Calculated properties

r2SCAN+rVV10//rev-vdW-DF2 predicts that CuO in P42/mmc (remark: not checked against measurements; open d shells are described poorly without a U) has a harmonic-phonon reaction free energy for formation from solid Cu and O2 gas (200 °C, 1 bar) of -0.576 eV per atom, a harmonic-phonon reaction free energy for formation from solid Cu and O2 gas (300 °C, 1 bar) of -0.531 eV per atom and a harmonic-phonon reaction free energy for formation from solid Cu and O2 gas (400 °C, 1 bar) of -0.487 eV per atom.
DFT-HSE06 predicts that interstitial Cr (Cr_i) in alpha-quartz silica in P3221 (remark: a lower state may be missing; this method missed its lab check on levels) has a ZPL (e⁻ capture at q = +2) of 3.93 eV, a lattice relaxation energy for electron capture by the +2 charge state of 1.35 eV, an average vibrational quantum for electron capture by a centre of charge +2 of 76 meV, a lower-bound Huang-Rhys factor for capture of an electron by the defect with charge +2 of 17.8, a classical energy barrier to non-radiative electron capture by the defect in charge state +2 of 1.23 eV and a vertical emission energy for radiative electron capture by the +2 state of 2.58 eV.
r2SCAN with HSE06 band edges predicts that Fe on Zr's site in monoclinic ZrO2 in P21/c (in the growth that favours it most, with chemical potentials relative to the elements of -2.59 eV for Fe and -9.04 eV for Zr) (remark: not converged with the cell's size; not checked against measurements) has a formation energy at the VBM for charge state -3 of 12.41 eV.
scalar-relativistic PBE0 predicts that the isolated neutral Mn–Sr diatomic system (lowest electronic state found, relative to the separated-atom limit) (remark: not checked against measurements) has a V(r = 1.2 Å) of 45.50 eV, a V(r = 1.3 Å) of 29.48 eV, a V(r = 1.4 Å) of 19.39 eV, a V(r = 1.5 Å) of 12.99 eV, a V(r = 1.6 Å) of 8.695 eV and a V(r = 1.8 Å) of 4.389 eV.
PBEsol + Boltzmann transport with a constant mean free path gives orthorhombic BaAg intermetallic in Pnma (crystal structure from r²SCAN, cell edges b, c, a in order of increasing length) (remark: not checked against measurements) a relative resistivity change in a transverse magnetic field (orbital effect, averaged over three axes, B times mean free path of 100 T nm) of 2.6 %, a relative resistivity change in a transverse magnetic field (orbital effect, averaged over three axes, B times mean free path of 1000 T nm) of 79 %, an orbital LMR at B × MFP = 100 T nm (mean of three axes) of 1.5 % and an orbital LMR at B × MFP = 1000 T nm (mean of three axes) of 31 %.
RPBE//r2SCAN+rVV10 gives the etch step (*N)2(*NH)SiF + H2O(g) → (*N)2SiF(OH)···*NH2 (H2O adding across the Si-N back bond (to *NH); biaxially strained by +2%) on β-Si3N4(0001) surface with 6.0 NH2 groups and 6.0 NH groups per nm² (1.56 nm² surface cell) (remark: not checked against measurements) a binding energy of the reactant to the surface (negative if bound) of -0.15 eV and a reaction energy ΔE_r (product relative to isolated reactants) of 1.17 eV.
r2SCAN+rVV10 gives InCl3 adsorbed on Ru(0001), with a full layer of H in fcc hollows (coverage 0.99 per nm², intact) a deformation energy of the surface of 0.09 eV, a distortion energy of the adsorbate, E_dist,ads of 0.40 eV, an interaction energy (E_int) of the distorted fragments, adsorbate and surface of -1.55 eV, a change in nonlocal dispersion energy on adsorption of -0.52 eV, a ΔZPE_ads of 0.01 eV and an ω_max of the adsorbate (harmonic) of 339 cm^-1.
binary-encounter-Bethe (BEB) theory on Hartree-Fock orbitals with an ωB97M-V threshold predicts that gaseous RuI2(CO)4 (name: tetracarbonyldiiodoruthenium) (remark: not checked against measurements; Hartree-Fock's electronic state may differ from DFT's) has a total electron ionization (EI) cross-section maximum of 24.0 Å² and an electron energy E_max at peak ionization cross section of 73 eV.
optB88-vdW//r2SCAN+rVV10 gives bis(ethylcyclopentadienyl)ruthenium adsorbed on a full inhibitor layer of aniline (bound by aniline + OH* → C6H6N* + H2O; 2.7 per nm²), less one molecule per cell, on amorphous TiO2 with 4.1 OH per nm² (1.46 nm² cell) (remark: not checked against measurements; one patch of a glass that a learned potential made) an E_ads of the molecule (negative = bound) of -1.40 eV.
r2SCAN+rVV10 predicts that antipolar orthorhombic (Pbca) ZrO2 with Y on 12.5% of the cation sites and compensating vacancies on 3.12% of the O sites, with the dopants clustered on neighbouring sites (relaxed lattice, Zr28Y4O62 simulation cell) has a minimum pseudocubic lattice parameter of 5.084 Å, an intermediate pseudocubic lattice constant of 5.152 Å and a longest pseudocubic axis of 5.256 Å.
DFT-r2SCAN predicts that brittle cleavage parallel to the (110) crystallographic plane of cubic lead telluride in Fm-3m (separated between two adjacent mixed Pb–Te layers, originally 2.31 Å apart) has a broken-bond density of 13.2 per nm² and a longitudinal elastic constant normal to the plane of 76 GPa.
r2SCAN+rVV10 gives a C atom (bonded to 3 H and Pt, and to Ti of the surface) of intact adsorbed Pt(MeCp)Me3 on clean C54-TiSi2(001) (surface concentration Γ = 0.64 nm⁻²) (remark: the thin slab distorts; the surface is metastable, as it has a lower form; partly dissociated, with a bond stretched by over 18%; at best metastable, as a reacted form is lower) a shortest C–H bond of 1.09 Å, a longest C–H bond length of 1.12 Å, a C–Pt bond length of 2.10 Å, a length of the C-Ti bond to the substrate of 2.23 Å and a height above the topmost non-hydrogen atom of the adsorbate-free surface of 2.2 Å.
r2SCAN (VASP) gives Si-site Bi at the (111) ESF in cubic silicon in Fd-3m (in the q = +1 charge state) a QTAIM charge of Bi in the site adjacent to the fault plane of -0.3 e, a d_min(Bi–Si) at the site closest to the fault plane of 2.614 Å, an off-center displacement of Bi at the site closest to the fault plane of 0.01 Å, a bismuth Bader net charge away from the fault (bulk-like site) of -0.3 e, a minimum Bi–Si distance far from the fault plane of 2.620 Å and a Bi off-site displacement (far from the fault plane) of 0.00 Å.
rev-vdW-DF2 predicts that cleavage of hydrogen from surface-bound C2H4, with CH2CH and H both staying adsorbed, on tetragonal MoSi2(112) terminated by silicon (remark: this method missed its lab check; the surface itself rearranges) has a reaction barrier measured from the adsorbed reactant of 1.19 eV and an energy of the activated complex relative to the reactant in the gas phase of -0.12 eV.
PBE0-D3(BJ)//ωB97X-D3(BJ) predicts that vapor-phase Mo(CO)(NO) splitting into neutral Mo(NO) and CO fragments (remark: not checked against measurements; a ground state's spin is unsure) has a bond dissociation energy at 0 K of 1.26 eV.
CCSD(T)//ωB97X-D3(BJ) gives the gas-phase ion-pair formation e⁻ + EtCHO → CH2CHO⁻ + CH3⁺ + e⁻ (parent molecule: propanal) (remark: not checked against measurements) an E_th (thermochemical, 0 K) of 11.54 eV.